Calculated properties

We ran HSE06 hybrid DFT on Y on Zr's site in HfZrO4 in Pc (polar orthorhombic phase, Hf and Zr in alternate (001) planes, charge +1, spin 1, about C1 symmetry, nucleus: Zr with 7 O at 2.08 to 2.19 Å, 2.13 Å from the atom with the most spin) (remark: a lower, rearranged state exists; the isotropic part is numerically unsure by about 3 MHz; the isotropic part lacks core polarization) and found that its ⁹¹Zr hyperfine interaction tensor eigenvalue closest to zero is 7.55 MHz, its zirconium-91 principal hyperfine coupling (intermediate in magnitude) is 8.26 MHz and its zirconium-91 principal hyperfine coupling (largest in magnitude) is 8.86 MHz.